Computed values

At the PBEsol+DMFT level, SrCo3Ga2 (P6/mmm) shows a largest long-lived d-shell local moment in the paramagnetic state of 0.641 μB, a largest instantaneous d-electron local moment of 1.484 μB and a QP mass enhancement of 2.374.
At the HSE level, CsScMnCl6 (P312) shows a maximum local spin moment of 4.630 μB.
At the PET-OMAD-S (machine-learned potential) level, PtCuAl2 (Fm-3m) shows a mean atomic volume of 14 Å^3/atom.
At the r²SCAN level, YCuSnS3 (P21/m) shows a theoretical E_g^dir of 1.760 eV.
At the HSE level, BaMgZrSe4 (P4/nbm) (+2.4% biaxial strain in the (001) plane) shows a theoretical bandgap of 3.4 eV.
At the HSE level, V7W (I4/mmm) shows a lowest Γ-point phonon frequency excluding acoustic modes (imaginary reported as negative) of 122.5 cm^-1.
Measurements on unstrained CdIn2S4 (Fd-3m) find a static permittivity of 17. According to r²SCAN, CdIn2S4 (I-42m) (+3% shear strain between [001] and [100]) has a static relative permittivity of 9.
According to GGA-PBEsol, AgCu2PS4 (Pmn21) (-1.6% biaxial strain in the (001) plane) has a static relative permittivity of 11.
At the PET-OMAD-S (machine-learned potential) level, KLiMgS2 (I-4m2) shows a C44 of 3.33 GPa and a Poisson's ratio (Hill) of 0.311.
At the PET-OMat-S (machine-learned potential) level, GaBiS2 (P2/c) shows a formation energy per atom of -0.4 eV per atom.
At the HSE level, CsCl-type CoSi (Pm-3m) (+1% uniaxial strain along [001], other dimensions held) shows a lowest Γ-point phonon frequency excluding acoustic modes (imaginary reported as negative) of 268.3 cm^-1.
At the r²SCAN level, Sn2Ge3S2Te3 (Cm) (+1% uniaxial strain along [100], other dimensions held) (remark: without LO-TO splitting) shows a maximum zone-center phonon frequency (no LO-TO splitting) of 253 cm^-1.
At the SevenNet-l3i5 (machine-learned potential) level, NbTiMo4 (Cmm2) shows a bulk modulus of 212 GPa.
At the HSE level, RbRhTe2 (R-3m) shows a theoretical density of 6.301 g/cm^3, a mean nearest-neighbour (NN) spacing of 2.922 Å, an a-axis lattice constant of 4.106 Å, a c of 24.02 Å and an average distance from the Rb site to its 6 nearest neighbors of 3.616 Å.
At the GGA-PBEsol level, IrGe (P213) (remark: without LO-TO splitting) shows a maximum zone-center phonon frequency (no LO-TO splitting) of 224 cm^-1.
According to HSE, Mo2IrNi (Pmmm) has an average DOS within approximately ±0.2 eV of the Fermi level of 0.425 states/eV per atom and an average Fermi velocity of 6.609 10⁵ m/s.
At the HISS level, Sc2NbVO7 (Cm) shows a maximum local spin moment of 1.577 μB.
At the GGA-PBEsol level, RhZn2Ga (P63/mmc) shows a lowest Γ-point phonon frequency excluding acoustic modes (imaginary reported as negative) of 67.00 cm^-1.
At the r²SCAN level, ordered GaP0.25As0.75 (P-4m2) shows a formation energy per atom of -0.5 eV per atom.
According to r²SCAN, orthorhombic BaSi2 (+0.5% uniaxial strain along [001]) (remark: doubtful) has a one-third of the trace of the high-frequency dielectric tensor of 10.25 and a direction-averaged n(0) of 3.202.
According to SevenNet-l3i5 (machine-learned potential), PdAuAg (I4mm) has a mean atomic volume of 17 Å^3/atom.
At the HSE level, Ga2B2P3Sb (R3m) shows a mean atomic volume of 18 Å^3/atom.
According to r²SCAN, Mg3HgS2SeTe (Cm) has a max. Γ phonon freq. (computed cell) of 327.6 cm^-1 and an energy relative to the composition-weighted average of Hg4S2SeTe and Mg4S2SeTe in their Cm forms of 31.39 meV atom⁻¹.
At the BEEF-vdW level, Ni8AgAu (P2/m) shows an average DOS within approximately ±0.4 eV of the Fermi level of 1.411 states/eV per atom, a near-E_F spin polarization of -69.35 %, a maximum local spin moment of 0.693 μB and an energy relative to the composition-weighted average of Ni4Ag and Ni4Au in their R-3m forms of -6.477 meV atom⁻¹.
According to GGA-PBEsol, RbLiMg3O4 (Cm) has a mean atomic volume of 13 Å^3/atom.
According to r²SCAN, Rb4AuHCl2 (P2/m) has a formation energy per atom of -1.2 eV per atom.
According to r²SCAN, Ru2AgNi (P4mm) has an average DOS within approximately ±0.2 eV of the Fermi level of 1.064 states/eV per atom, an average Fermi velocity of 3.560 10⁵ m/s, a direction-averaged Drude plasma frequency of 5.835 eV, an intraband plasma frequency ω_p (E ∥ ab) of 6.422 eV, a Drude plasma energy ħω_p along the c axis of 4.432 eV and a product of resistivity and electron mean free path, averaged over directions of 6.636 10⁻¹⁶ Ω m².
At the GGA-PBEsol level, In2S2Se (I41md) (remark: without LO-TO splitting) shows a maximum zone-center phonon frequency (no LO-TO splitting) of 339 cm^-1.
At the GGA-PBEsol level, InAl3P2As2 (Cmm2) shows a formation energy per atom of -0.4 eV per atom.
According to WC, LaMnPb (P4/nmm) (remark: not the ground state) has an average DOS within approximately ±0.2 eV of the Fermi level of 0.850 states/eV per atom, a near-E_F spin polarization of -38.53 % and a maximum local spin moment of 3.674 μB.
According to HSE, B2NP (P-4m2) (-2% uniaxial strain along [001]) has a theoretical bandgap of 1.4 eV.
At the HSE level, Sn2CGe (P63mc) (-1.2% biaxial strain in the (10-10) plane) shows an average DOS within approximately ±0.2 eV of the Fermi level of 0.106 states/eV per atom, an E_strained − E_unstrained of 3.092 meV atom⁻¹ and an average in-plane stress (σ_xx + σ_yy)/2 (tensile > 0) of -1.979 GPa.